{"compound": "amorphous In-Ga-Zn oxide (In:Ga:Zn = 1:4:1)", "system": "Ga atom (bonded to 4 O at 1.85 to 1.88 Å), defect-free, quenched sample 6", "method": "r2SCAN with semicore states", "remark": "such values missed their lab check; a learned potential made the glass", "C_Q(⁷¹Ga) [MHz]": 18.1}
{"compound": "CoSi", "space_group": "No. 198", "system": "freestanding 0.66 nm (100) film, 12 atomic planes, top and bottom Co/Si-terminated and truncated 0.87 Å above the next Co/Si plane, ordered Cl adatoms on the top face at a coverage of 5.2 nm⁻², 300 K, in-plane transport along the less conducting <100> axis", "method": "PBEsol on rescaled r2SCAN geometries", "remark": "not checked against measurements; a lower magnetic state may have been missed; functionals differ widely on its moments", "ballistic-limit G/W (chemical potential shift Δμ = -0.2 eV) [G₀/nm]": 1.78, "ballistic-limit G/W (chemical potential shift Δμ = -0.1 eV) [G₀/nm]": 1.85, "ballistic-limit G/W (chemical potential shift Δμ = +0.1 eV) [G₀/nm]": 3.11, "ballistic-limit G/W (chemical potential shift Δμ = +0.2 eV) [G₀/nm]": 2.13}
{"compound": "Br-Si(100)(2×1) with one Si-Br bond on each dimer atom", "system": "one impact of a neutral 5 eV Cl atom, incident at 0° to the surface normal, trajectory 0.93 Å from Br (height 2.1 Å above the top) and 0.70 Å from a top-level Si, 0 K slab, depth zero at the host's highest atom and increasing inward", "method": "r2SCAN molecular dynamics", "remark": "one trajectory, not a mean", "depth of the incident particle at 1.3 fs [Å]": -5.88, "depth of the incident particle at 13 fs [Å]": -5.25, "depth of the incident particle at 24.7 fs [Å]": -4.62, "depth of the incident particle at 36.6 fs [Å]": -3.99, "depth of the incident particle at 47.3 fs [Å]": -3.58, "depth of the incident particle at 56.3 fs [Å]": -3.44}
{"compound": "amorphous In-Ga oxide (In:Ga = 1:2)", "system": "O atom (bonded to 1 In and 2 Ga at 1.83 to 2.11 Å) (the lower in coupling of 2 such), defect-free, quenched sample 7", "method": "r2SCAN with semicore states", "remark": "such values missed their lab check; a learned potential made the glass", "¹⁷O quadrupole coupling constant (C_Q) [MHz]": 4.77}
{"compound": "gas-phase dissociative electron attachment e⁻ + Co(acac)(C4H6) → Co(acac)⁻ + 1,3-C4H6", "system": "acac: acetylacetonato, ligand: butadiene", "method": "PBE0-D3(BJ)//ωB97X-D3(BJ)", "remark": "not checked against measurements", "thermochemical threshold at 0 K [eV]": 1.63}
{"compound": "rutile TiO2", "system": "Mn_Ti center, total magnetization (μB): 4 for q = -1, 5 for q = -2", "method": "DD-r2SCAN", "remark": "depends on the cell's size", "mass-weighted displacement ΔQ between charge states -1 and -2 [amu^½ Å]": 2.30, "largest shift in atomic position between the relaxed -1 and -2 charge states [Å]": 0.17}
{"compound": "α-AlF3(01-12) at its sixfold-coordinated site", "system": "reaction Al(Me2amd)2* + F* → Al vacancy + AlF(Me2amd)2(g) (Me2amd = N,N'-dimethylacetamidinate) at a top Al atom (originally bonded to 6 F), A = 1.92 nm² per surface cell", "method": "HSE06-D3(BJ)//r2SCAN+rVV10", "remark": "not checked against measurements; a state may be metastable", "etch product desorption energy [eV]": 4.61}
{"compound": "wurtzite AlN", "space_group": "No. 186", "system": "Re_Al center, M_tot = 5 μ_B at q = -1, M_tot = 4 μ_B at q = -2, metastable state at q = -2", "method": "DD-r2SCAN", "double acceptor level (−1/−2) above E_v [eV]": 5.74, "double acceptor level (−1/−2) below E_c [eV]": 0.91}
{"compound": "fluorinated bixbyite In2O3(111), with 3.4 F per nm²", "system": "ligand transfer F* + AlCl(CH3)2 → Cl* + AlF(CH3)2, which hands Cl to a top In atom (originally bonded to 3 O and 3 F), 1.78 nm² cell", "method": "HSE06-D3(BJ)//r2SCAN+rVV10", "remark": "r2SCAN+rVV10 missed its lab check on barriers; a higher saddle may lie on the way; a lower path may exist; the saddle may be that of another motion", "transition-state energy relative to the separated reactants [eV]": -1.12, "activation energy of the reverse reaction, measured from the adsorbed products [eV]": 1.87}
{"compound": "amorphous In-Ga oxide (In:Ga = 1:5)", "system": "O atom (neighbours Ga at 1.82 Å (which has 4 O), Ga at 1.89 Å (4 O), Ga at 2.12 Å (5 O); 2.59 Å from the defect) at an O vacancy (charge 0; the missing O was bonded to 3 Ga; nearest metals Ga at 1.4 Å, Ga at 1.7 Å, Ga at 2.1 Å, Ga at 3.1 Å and Ga at 3.6 Å), 1 eV broadening, energy scale calibrated to ZnO's measured peak", "method": "LAK with a full core hole on r2SCAN geometries", "remark": "such values missed their lab check; a learned potential made the glass", "O K-edge absorption onset at a cross section of 0.25 Mb [eV]": 531.17, "center of mass of the O K-edge XAS spectrum between 528 and 548 eV [eV]": 539.02, "position of the 1st of 4 absorption peaks at the O K edge [eV]": 531.7, "O K-edge XAS peak position (peak 2 of 4) [eV]": 534.6, "energy of the 3rd of 4 peaks in the O K-edge XAS spectrum [eV]": 541.6, "photon energy of the 4th of 4 absorption maxima at the oxygen K edge [eV]": 544.0}
{"compound": "bare Pt(111)", "system": "W atom (in F5W; bonded to 5 F, and to Pt of the surface) of the adsorbed product of the step WF6 → WF5* + F*, coverage 0.94 per nm²", "method": "PBEsol ΔSCF on r2SCAN+rVV10 geometries", "remark": "not checked against measurements; the program warned about the relaxation's electronic state; the product may have lower forms; less sure for a transition metal in a compound", "work-function-corrected W 4f7/2 binding energy shift vs. W with 6 bonded F neighbours in WF6 vapour (Φ of the adsorbate-free surface added) [eV]": -4.97}
{"compound": "α-cristobalite SiO2(101) surface with 4.9 single silanol groups per nm²", "system": "band of the O-H stretch of hydrogen-bonded OH bonded to Si (2 modes per cell) at the reacting site after the step Hf-O-H* + SiH(NMe2)3 → Hf-O-SiH(NMe2)2* + HNMe2 (earlier: HfCl4 binds at O-H and loses Cl as HCl, then H2O replaces the grafted group's Cl with OH, releasing HCl (three times)), A_cell = 1.6 nm²", "method": "PBEsol", "remark": "the product may have lower forms", "average interatomic distance in the bonds that stretch [Å]": 1.011}
{"compound": "HCOOH* → CHOH* + O* on Mo(321) precovered with 3.6 N(CH3)2/nm²", "system": "lateral cell area: 1.11 nm²", "method": "optB88-vdW//rev-vdW-DF2", "remark": "the same calculation in rev-vdW-DF2 missed its lab check on clean surfaces' barriers; an adsorbed state may be short-lived", "reverse barrier referenced to the products adsorbed separately [eV]": 1.37}
{"compound": "amorphous In-Zn mixed oxide with a molar In-to-Zn ratio of 2:1", "system": "H atom (neighbours In at 1.87 Å (which has 5 O), In at 2.31 Å (4 O); nearest O at 2.59 and 2.67 Å) at an O vacancy holding two H (charge 0; as two H on metals; the missing O was bonded to 3 In and 1 Zn; nearest metals In at 2.0 Å, In at 2.1 Å, In at 2.4 Å, Zn at 2.7 Å and In at 3.3 Å)", "method": "HSE06 on r2SCAN geometries", "remark": "such values missed their lab check, which had only other elements; a learned potential made the glass", "²H NMR quadrupolar coupling parameter C_Q [MHz]": 0.035, "asymmetry parameter of the nuclear quadrupole interaction": 0.24}
{"compound": "amorphous Ga-Zn mixed oxide with a molar Ga-to-Zn ratio of 1:1", "system": "O atom (bonded to 3 Ga and 1 Zn at 1.85 to 2.18 Å), no defects, quench #5", "method": "LAK on r2SCAN geometries", "remark": "such values missed their lab check; a learned potential made the glass", "¹⁷O quadrupole coupling constant (C_Q) [MHz]": 2.98}
{"compound": "elementary step SiIOCH(CH3)2* → SiOCH(CH3)2* + I* at the Si/Ti-terminated (0001) surface of Ti5Si3", "method": "RPBE//rev-vdW-DF2", "remark": "the program warned about an electronic state", "E_a from the adsorbed reactant [eV]": 0.71}